a 4-atom Ag cluster on Ru(0001), with a full layer of H in fcc hollows, lowest flat-lying form
functional: r2SCAN+rVV10
shortest Ag-Ag distance within the cluster: 2.74 Å
shortest distance to a surface H atom: 2.09 Å
net Bader charge on the cluster: 0.59 e
net Hirshfeld spin moment on the cluster: 0.0 μB
adhesion energy against the free cluster frozen in this shape (positive if bound): 4.44 eV

a 3-atom Ag cluster on Al(111), lowest flat-lying form
functional: r2SCAN+rVV10
shortest Ag-Ag distance within the cluster: 2.80 Å
shortest distance to a surface Al atom: 2.61 Å
net Hirshfeld spin moment on the cluster: 0.0 μB
adhesion energy against the free cluster frozen in this shape (positive if bound): 5.28 eV

Ag_5/α-cristobalite SiO2(101), F coverage 4.9 per nm², energetically preferred flat adsorption geometry
functional: r2SCAN+rVV10
remark: the program warned about an electronic state
shortest Ag-Ag distance within the cluster: 2.67 Å
shortest distance to a surface F atom: 2.77 Å
net Bader charge on the cluster: 0.15 e
net Hirshfeld spin moment on the cluster: 0.7 μB
adhesion energy against the free cluster frozen in this shape (positive if bound): 0.75 eV

Ag_4/TiN(111)-Ti (clean surface, Ti-terminated), energetically preferred flat adsorption geometry
functional: DFT-PBEsol
remark: the slab's magnetism may be an artefact
shortest Ag-Ag distance within the cluster: 2.91 Å
shortest distance to a surface Ti atom: 2.70 Å
net Bader charge on the cluster: -2.24 e
net Hirshfeld spin moment on the cluster: 0.0 μB
adhesion energy against the free cluster frozen in this shape (positive if bound): 8.82 eV

Ta(110)-supported Ag4 cluster, most stable three-dimensional or standing geometry
functional: r2SCAN+rVV10
shortest Ag-Ag distance within the cluster: 2.73 Å
shortest distance to a surface Ta atom: 2.74 Å
net Bader charge on the cluster: -1.20 e
net Hirshfeld spin moment on the cluster: 0.0 μB
adhesion energy against the free cluster frozen in this shape (positive if bound): 8.53 eV

a 5-atom Ag cluster on bare WC(0001), ending in W, lowest flat-lying form
functional: r2SCAN+rVV10
shortest Ag-Ag distance within the cluster: 2.83 Å
shortest distance to a surface W atom: 2.74 Å
net Bader charge on the cluster: -1.15 e
net Hirshfeld spin moment on the cluster: 0.0 μB
adhesion energy against the free cluster frozen in this shape (positive if bound): 9.12 eV

a 3-atom Ag cluster on bare θ-TaN(0001), ending in Ta, lowest heaped or upright form
functional: DFT-PBEsol
remark: the heaped form may be barely stable, or a saddle
shortest Ag-Ag distance within the cluster: 2.65 Å
shortest distance to a surface Ta atom: 2.75 Å
net Bader charge on the cluster: -0.83 e
net Hirshfeld spin moment on the cluster: 0.0 μB
adhesion energy against the free cluster frozen in this shape (positive if bound): 5.70 eV

Ti(0001)-supported Ag3 cluster, energetically preferred flat adsorption geometry
functional: DFT-PBEsol
remark: the program warned about an electronic state; the slab's magnetism may be an artefact
shortest Ag-Ag distance within the cluster: 2.84 Å
shortest distance to a surface Ti atom: 2.65 Å
net Hirshfeld spin moment on the cluster: 0.0 μB
adhesion energy against the free cluster frozen in this shape (positive if bound): 7.44 eV